clean monoclinic HfO2(001) surface, surface Hf atom (bonded to 6 O, and to O of the adsorbate; 1.1 Å below the adsorbate-free surface's top heavy atom) beside intact adsorbed Si(OEt)4, adsorption density 0.95 nm⁻² by r²SCAN on r²SCAN+rVV10 geometries (remark: the surface is metastable, as it has a lower form; partly dissociated, with a bond stretched by over 18%; at best metastable, as a reacted form is lower) => Bader charge of Hf (ground state) 2.66 e, Bader charge of Hf (with the core hole, counting its charge) 2.79 e